amorphous Zr76Sc24 oxide was studied in r2SCAN with HSE06's shift (remark: a learned potential made the glass), where its calculated optical band gap Eg from the Tauc plot equals 5.098 eV and its index of refraction (n) for 633 nm light equals 2.191.

Within r2SCAN with HSE06's shift, amorphous Sn72Al19Ga9 oxide (remark: a learned potential made the glass) is found to have a calculated optical band gap Eg from the Tauc plot of 2.599 eV and an index of refraction (n) for 633 nm light of 2.000.

glassy ZrO2-TiO2 (molar ratio 84:16) was studied in r2SCAN with HSE06's shift (remark: a learned potential made the glass), where its calculated optical band gap Eg from the Tauc plot equals 4.327 eV and its index of refraction (n) for 633 nm light equals 2.227.

glassy Ta2O5–La2O3 (58 mol% Ta2O5, 42 mol% La2O3) was studied in r2SCAN with HSE06's shift (remark: a learned potential made the glass), where its calculated optical band gap Eg from the Tauc plot equals 4.966 eV and its index of refraction (n) for 633 nm light equals 2.062.